First-principles data

DFT-r2SCAN run on cubic FeAg₃ (space group Pm3̄m) (remark: not the ground state; doubtful: it includes the strain energy of another functional's geometry) finished: ΔH_mix from the Fm3̄m end members Ag and Fe = 176.7 meV atom⁻¹
DFT-PBEsol run on cubic Fe₃Ag (space group Pm3̄m) (remark: doubtful) finished: ΔH_mix from the Fm3̄m end members Ag and Fe = 304.3 meV atom⁻¹